Simulation summary

crystal	system	functional	remark	result
the aqueous cleavage of the Ge-Sn bond of GeF3-SnH3 (a cluster model of GeSn) by HF2⁻	3 further explicit waters, etchant at 1 mol/L, associative path	ωB97M-V/C-PCM//B3LYP-D4	this method missed its lab check	Gibbs free energy of the reactant complex relative to the separated reactants at 25 °C 11.0 kJ mol⁻¹; ΔG‡(TS1) vs. separated reactants (Ge–F formation + H transfer, 25 °C) 9.9 kJ mol⁻¹; Gibbs free energy of the first intermediate (adduct) relative to the separated reactants at 25 °C -4.9 kJ mol⁻¹; ΔG‡ of TS2 (Ge–F bond making with H transfer, 25 °C) measured from the separated reactants 10.3 kJ mol⁻¹; G_rel of intermediate 2 (adduct, 25 °C, reference: reactants at infinite separation) 5.2 kJ mol⁻¹; G_rel of the 3rd TS (Ge-Sn bond-breaking step, T = 25 °C, zero at isolated reactants) 100.6 kJ mol⁻¹
H3PO4-induced scission of the Ge–O linkage of GeH3-OH in the aqueous phase	microsolvated by 3 extra waters, 1 mol/L etchant, associative route	PBE0-D3(BJ)/SMD//B3LYP-D4	this method missed its lab check	Gibbs free energy of the reactant complex relative to the separated reactants at 25 °C 10.3 kJ mol⁻¹; ΔG‡(TS1) relative to separated reactants (Ge–O formation + 2 H transfers, 25 °C) 50.1 kJ mol⁻¹; ΔG of the adduct intermediate with respect to the separate reactants at 25 °C 50.2 kJ mol⁻¹; Gibbs free energy of TS2 (Ge–O bond cleavage with H transfer) relative to the separated reactants at 25 °C 47.8 kJ mol⁻¹
aqueous reaction Si(NHSiH3)(OSiH3)(OH)-OSiH3 + H3O⁺ (acid hydrolysis of the Si-O bond, silicon oxynitride cluster model)	microsolvated by 3 extra waters, 1 mol/L etchant, associative route	ωB97M-V/SMD//B3LYP-D4	this method missed its lab check	Gibbs free energy of the reactant complex relative to the separated reactants at 25 °C 30.4 kJ mol⁻¹; relative Gibbs energy of TS1 (Si-O formation, 25 °C, separated reactants taken as zero) 46.4 kJ mol⁻¹; Gibbs free energy of the first intermediate (adduct) relative to the separated reactants at 25 °C 30.8 kJ mol⁻¹; G_rel of intermediate 2 (adduct, 25 °C, reference: reactants at infinite separation) 43.0 kJ mol⁻¹; G(TS3, H transfer) − G(isolated reactants) at 25 °C 48.7 kJ mol⁻¹; ΔG(separated reactants → adduct IM3) at 25 °C 45.8 kJ mol⁻¹
aqueous oxidation of the Si-Ge bond of Si(GeH3)(OH)2-GeH3 (a cluster model of SiGe) by peracetic acid with HF	stepwise oxidation mechanism, with 3 additional explicit waters, etchant as a preformed complex at 1 M	ωB97M-V/SMD//B3LYP-D4	this method missed its lab check	Gibbs free energy of the reactant complex relative to the separated reactants at 25 °C 12.1 kJ mol⁻¹; ΔG‡(TS1) vs. separated reactants (Si–O formation + H transfer, 25 °C) 67.2 kJ mol⁻¹; ΔG of the adduct intermediate with respect to the separate reactants at 25 °C 55.6 kJ mol⁻¹; Gibbs free energy of TS2 (Ge–O bond formation, Si–Ge and O–O bond cleavage) relative to the separated reactants at 25 °C 81.5 kJ mol⁻¹; ΔG of the product complex vs. separated reactants (25 °C) -476.1 kJ mol⁻¹
the aqueous cleavage of the Si-F bond of Si(OSiH3)2(OH)-F (a cluster model of fluorinated SiO2) by water	3 further explicit waters, in pure water, associative path	r2SCAN-D4/SMD//B3LYP-D4	this method missed its lab check	Gibbs free energy of the reactant complex relative to the separated reactants at 25 °C 9.7 kJ mol⁻¹; relative Gibbs energy of TS1 (Si-O formation, 25 °C, separated reactants taken as zero) 37.6 kJ mol⁻¹; Gibbs free energy of the first intermediate (adduct) relative to the separated reactants at 25 °C 27.0 kJ mol⁻¹; G_rel of the 2nd TS (3 H transfers, T = 25 °C, zero at isolated reactants) 42.7 kJ mol⁻¹; G_rel of intermediate 2 (adduct, 25 °C, reference: reactants at infinite separation) 41.3 kJ mol⁻¹; free-energy change from the separated reactants to the third transition state at 25 °C (breaking of the Si-F bond and transfer of 2 H) 54.8 kJ mol⁻¹
H3PO4-assisted Si(OH)3-NHSi(OH)3 + H2O reaction (aqueous Si–N cleavage, silicon nitride cluster model)	microsolvated by 3 extra waters, 1 mol/L etchant, associative route	r2SCAN-D4/SMD//B3LYP-D4	this method missed its lab check	Gibbs free energy of the reactant complex relative to the separated reactants at 25 °C 6.6 kJ mol⁻¹; relative Gibbs energy of TS1 (Si-O formation, 25 °C, separated reactants taken as zero) 35.9 kJ mol⁻¹; ΔG of the adduct intermediate with respect to the separate reactants at 25 °C 15.2 kJ mol⁻¹; ΔG of the product complex vs. separated reactants (25 °C) -54.0 kJ mol⁻¹
HF-mediated Ga–N bond scission in the GaN model cluster Ga(OH)2(H2O)-NH2 in water	plus 3 explicit H2O, etchant conc. 1 M, route beginning with attachment of the incoming group to the metal	r2SCAN-D4/SMD//B3LYP-D4	this method missed its lab check; includes the metal's uptake of water; the metal may hold too few waters	Gibbs free energy of the reactant complex relative to the separated reactants at 25 °C 4.9 kJ mol⁻¹; ΔG‡(TS1) relative to separated reactants (Ga–F formation + 3 H transfers, 25 °C) 10.4 kJ mol⁻¹; intermediate free energy referenced to the free reactants (bond not yet broken, entering group other than water bonded to the metal, 25 °C) -12.5 kJ mol⁻¹; ΔG of TS2 vs. separated reactants (Ga–N cleavage, 25 °C) 25.7 kJ mol⁻¹; ΔG of the product complex vs. separated reactants (25 °C) -18.4 kJ mol⁻¹
hydrolytic cleavage of the Si-Si bond of SiH2F-SiH3 in liquid water (cluster model for Si)	associative reaction in pure water with 3 more waters included explicitly	ωB97M-V/C-PCM//B3LYP-D4	this method missed its lab check	Gibbs free energy of the reactant complex relative to the separated reactants at 25 °C 16.5 kJ mol⁻¹; Gibbs free energy of the first intermediate (adduct) relative to the separated reactants at 25 °C 77.5 kJ mol⁻¹; ΔG of the second intermediate vs. separated reactants (bond broken, new group bound to the center, 25 °C) 92.0 kJ mol⁻¹; free energy of the third transition state (3 hydrogen transfers) relative to the isolated reactants at 25 °C 92.2 kJ mol⁻¹; ΔG of the product complex vs. separated reactants (25 °C) -93.9 kJ mol⁻¹